PET-OMAD-S (machine-learned potential) run on TiHfCN [P4/mmm] finished: enthalpy of formation = -1.5 eV per atom
DFT (PBEsol) run on TlHfS2Cl [P21/m] finished: enthalpy of formation = -1.4 eV per atom